DFT results

Br6 Li2 Pd1 (#162); SevenNet-l3i5+D3(BJ) (machine-learned potential); K_0 18 GPa
VHfNbC3 (P3m1); MACE-MPA-0 (machine-learned potential); K_0 289 GPa
Ag2 Cu2 Ir2 Ni1 (#8); MACE-MPA-0 (machine-learned potential); K_0 163 GPa
Cr5 Mo4 (#139); SevenNet-0 (machine-learned potential); K_0 237 GPa